{"formula": "SrPtTeO6", "sg": "P312", "xc": "N12", "lowest zone-centre optic mode frequency (negative when imaginary) [cm^-1]": 125.3, "mean electronic dielectric constant ε∞": 4.271, "static refractive index n(0) averaged over directions": 2.067, "birefringence (ne − no)": -0.446}
{"formula": "Ba2AlBi5", "sg": "I4mm, No. 107", "xc": "r2SCAN", "lowest zone-centre optic mode frequency (negative when imaginary) [cm^-1]": 26.86}
{"formula": "BeHg2SSe2", "sg": "Cmc21, No. 36", "xc": "PBEsol", "lowest zone-centre optic mode frequency (negative when imaginary) [cm^-1]": 27.54}
{"formula": "GeTl2S4", "sg": "C2/m, No. 12", "xc": "PET-MAD-S 1.6 (machine-learned potential)", "lowest zone-centre optic mode frequency (negative when imaginary) [cm^-1]": -37.82}
{"formula": "Y2Si2S7", "sg": "C2/m, No. 12", "xc": "PBEsol", "lowest zone-centre optic mode frequency (negative when imaginary) [cm^-1]": -157.4, "mean electronic dielectric constant ε∞": 6.346, "static refractive index n(0) averaged over directions": 2.519}
{"formula": "MgSc2S4", "sg": "R-3m", "xc": "PET-OMat-S+D3(BJ) (machine-learned potential)", "lowest zone-centre optic mode frequency (negative when imaginary) [cm^-1]": 23.60}
{"formula": "C18H14O2S2", "sg": "P-1", "case": "at 4 GPa", "xc": "PET-MAD-S 1.6+D3(BJ) (machine-learned potential)", "lowest zone-centre optic mode frequency (negative when imaginary) [cm^-1]": 64.91}
{"formula": "Ag2CdSiSe4", "sg": "I-42m, No. 121", "xc": "PBEsol", "lowest zone-centre optic mode frequency (negative when imaginary) [cm^-1]": 26.75}
{"formula": "MgAsF5", "sg": "Immm, No. 71", "xc": "PET-MAD-S 1.6 (machine-learned potential)", "lowest zone-centre optic mode frequency (negative when imaginary) [cm^-1]": -309.8}
{"formula": "CuCd2GaS4", "sg": "I-42m, No. 121", "xc": "PET-MAD-S 1.6+D3(BJ) (machine-learned potential)", "lowest zone-centre optic mode frequency (negative when imaginary) [cm^-1]": 58.73}
{"formula": "Ba2CuInO3S", "sg": "P4/nmm", "xc": "MACE-MPA-0 (machine-learned potential)", "lowest zone-centre optic mode frequency (negative when imaginary) [cm^-1]": -39.28}
{"formula": "MgZn7Se8", "sg": "I-42m, No. 121", "xc": "PET-OMat-S+D3(BJ) (machine-learned potential)", "lowest zone-centre optic mode frequency (negative when imaginary) [cm^-1]": 55.19}